{"formula": "Hf2 S2 Se4 Ti1", "sg": "P-3m1", "case": "neutral Ti vacancy, 36-atom supercell, referenced to the pure elements", "xc": "r2SCAN+D3(BJ)", "ΔEf [eV]": 8.0}
{"formula": "Al1 Ge7 Hf4", "sg": "C2", "case": "neutral Ge-on-Al antisite defect, 48-atom supercell, referenced to the pure elements", "xc": "PBEsol", "ΔEf [eV]": 0.1}
{"formula": "N2 Si1 Ti4", "sg": "Cmcm", "case": "neutral N interstitial, 42-atom supercell, referenced to the pure elements", "xc": "BEEF-vdW", "remark": "doubtful: it includes the strain energy of another functional's geometry", "ΔEf [eV]": -0.2}
{"formula": "Mg2 N1 Sc6", "sg": "Fm-3m", "case": "neutral Mg-on-Sc antisite defect, 36-atom supercell, referenced to the pure elements", "xc": "HSE06", "remark": "doubtful: it includes the strain energy of another functional's geometry", "ΔEf [eV]": 0.5}
{"formula": "Bi1 Mg5 Rh6", "sg": "C2/m", "case": "neutral Mg-on-Rh antisite defect (8-fold site), 36-atom supercell, referenced to the pure elements", "xc": "PET-MAD-S 1.6 (machine-learned potential)", "ΔEf [eV]": 0.6}
{"formula": "Ag3 Au12 Cu1", "sg": "P4/mmm", "case": "neutral Au vacancy (site 3 of 5), 32-atom supercell, referenced to the pure elements", "xc": "r2SCAN+SOC", "remark": "doubtful: it includes the strain energy of another functional's geometry", "ΔEf [eV]": 0.8}
{"formula": "RhCo3Al4", "sg": "P4/mmm", "case": "neutral Al-on-Rh antisite, 32-atom cell, from the pure elements", "xc": "SOGGA11", "remark": "doubtful: it includes the strain energy of another functional's geometry", "ΔEf [eV]": 2.9}
{"formula": "Au1 Sb1 Te2", "sg": "Cmmm", "case": "neutral Te-on-Sb antisite defect, 32-atom supercell, referenced to the pure elements", "xc": "HSE06", "remark": "doubtful: it includes the strain energy of another functional's geometry", "ΔEf [eV]": 0.1}
{"formula": "Ge1 Hf1 Ni1", "sg": "F-43m", "case": "neutral Ni vacancy, 24-atom supercell, referenced to the pure elements", "xc": "HSE06", "remark": "doubtful: it includes the strain energy of another functional's geometry", "ΔEf [eV]": 2.0}
{"formula": "Ca1 In3", "sg": "P6_3/mmc", "case": "neutral B in an interstitial position, 24-atom simulation cell, Ca-rich chemical potentials", "xc": "r2SCAN+SOC", "remark": "doubtful: it includes the strain energy of another functional's geometry", "ΔEf [eV]": 1.9}
{"formula": "Fe1 Sn2 Zr6", "sg": "P-62m", "case": "neutral Sn interstitial, 27-atom supercell, referenced to the pure elements", "xc": "PET-MAD-S 1.6 (machine-learned potential)", "ΔEf [eV]": 2.2}
{"formula": "Rb2OsF6", "sg": "Fm-3m", "case": "neutral Os vacancy, 36-atom cell, from the pure elements", "xc": "r2SCAN+D3(BJ)-ATM", "remark": "doubtful: it includes the strain energy of another functional's geometry", "ΔEf [eV]": 5.0}
{"formula": "Si1 Sn2 Sr6", "sg": "P31m", "case": "neutral Sn vacancy, 27-atom supercell, referenced to the pure elements", "xc": "mBEEF", "remark": "doubtful: it includes the strain energy of another functional's geometry", "ΔEf [eV]": 2.6}
{"formula": "Rb2 Se5", "sg": "C2/m", "case": "neutral Se vacancy (4-fold site), 28-atom simulation cell, Se-rich chemical potentials", "xc": "r2SCAN", "ΔEf [eV]": 1.1}
{"formula": "Hf2 N3 Y2", "sg": "C2/m", "case": "neutral Y vacancy, 35-atom supercell, referenced to the pure elements", "xc": "PET-OMat-S (machine-learned potential)", "ΔEf [eV]": 3.6}
{"formula": "Al4 Co2 Ni1 Ru1", "sg": "P4/mmm", "case": "neutral Al vacancy, 32-atom supercell, referenced to the pure elements", "xc": "r2SCAN", "ΔEf [eV]": 3.7}
{"formula": "Au3 Yb5", "sg": "I4/mcm", "case": "neutral Au-on-Yb antisite defect (4-fold site), 32-atom simulation cell, Yb-rich chemical potentials", "xc": "HSE06", "remark": "doubtful: it includes the strain energy of another functional's geometry", "ΔEf [eV]": 1.1}
{"formula": "Ni1 Rh1 Sb2 Ti2", "sg": "R3m", "case": "neutral Ni vacancy, 24-atom supercell, referenced to the pure elements", "xc": "PBEsol", "ΔEf [eV]": 1.0}
{"formula": "Nb3V", "sg": "Fm-3m", "case": "neutral Nb vacancy (next to 8 Nb), 32-atom cell, V-rich", "xc": "TM", "remark": "doubtful: it includes the strain energy of another functional's geometry", "ΔEf [eV]": 1.9}
{"formula": "YZr2Pd9", "sg": "P4/mmm", "case": "neutral Zr-on-Pd antisite (site 1 of 4), 24-atom cell, from the pure elements", "xc": "PET-MAD-S 1.6 (machine-learned potential)", "ΔEf [eV]": 2.9}
{"formula": "SnSi3", "sg": "P-4m2", "case": "neutral Si vacancy (next to 2 Si and 2 Sn), 32-atom cell, Si-rich", "xc": "rSCAN", "remark": "doubtful: it includes the strain energy of another functional's geometry", "ΔEf [eV]": 2.0}
{"formula": "Ag7 Al3", "sg": "P1", "case": "neutral Al vacancy (site 1 of 3), 30-atom simulation cell, Al-rich chemical potentials", "xc": "PET-MAD-S 1.6 (machine-learned potential)", "ΔEf [eV]": 0.6}
{"formula": "N5 Y4 Zr1", "sg": "I4/m", "case": "neutral Zr-on-Y antisite defect, 30-atom supercell, referenced to the pure elements", "xc": "optB88-vdW", "remark": "doubtful: it includes the strain energy of another functional's geometry", "ΔEf [eV]": 0.1}
{"formula": "La1 Si1 Zn1", "sg": "P6_3/mmc", "case": "neutral La vacancy, 24-atom supercell, referenced to the pure elements", "xc": "HSE06", "remark": "doubtful: it includes the strain energy of another functional's geometry", "ΔEf [eV]": 4.3}
{"formula": "Br3 Fr1 Mn1", "sg": "P6_3/mmc", "case": "neutral Mn interstitial, 30-atom supercell, referenced to the pure elements", "xc": "PBEsol", "remark": "not the ground state", "ΔEf [eV]": 3.3}
{"formula": "B2 Ba2 Pt7 Sr1", "sg": "C2/m", "case": "neutral Ba vacancy, 36-atom supercell, referenced to the pure elements", "xc": "r2SCAN", "ΔEf [eV]": 2.0}
{"formula": "Ni4 Sb3 Sn1 Sr2", "sg": "P-4m2", "case": "neutral Sn-on-Ni antisite defect (site 1 of 3), 30-atom supercell, referenced to the pure elements", "xc": "r2SCAN-L", "remark": "doubtful: it includes the strain energy of another functional's geometry", "ΔEf [eV]": 1.6}
{"formula": "As2 Cu2 Y1", "sg": "P-3m1", "case": "neutral As vacancy, 30-atom supercell, referenced to the pure elements", "xc": "rev-vdW-DF2", "remark": "doubtful: it includes the strain energy of another functional's geometry", "ΔEf [eV]": 2.6}
{"formula": "Sb1 Si2 Te3 Y6", "sg": "P-1", "case": "neutral Y vacancy (next to 3 Si and 3 Te), 36-atom supercell, referenced to the pure elements", "xc": "PET-OMAD-S (machine-learned potential)", "ΔEf [eV]": 4.3}
{"formula": "Ta6W5Al", "sg": "C2/m", "case": "neutral Ta vacancy (next to 2 Al, 6 Ta and 6 W), 24-atom cell, from the pure elements", "xc": "r2SCAN", "ΔEf [eV]": 4.2}
{"formula": "Ba1 Fe1 Si3", "sg": "I4mm", "case": "neutral Fe vacancy, 25-atom supercell, referenced to the pure elements", "xc": "r2SCAN", "ΔEf [eV]": -1.4}
{"formula": "ordered W0.1875Mo0.8125", "sg": "Amm2", "case": "neutral Mo vacancy (site 3 of 7), 32-atom simulation cell, Mo-rich chemical potentials", "xc": "HSE06", "remark": "doubtful: it includes the strain energy of another functional's geometry", "ΔEf [eV]": 3.9}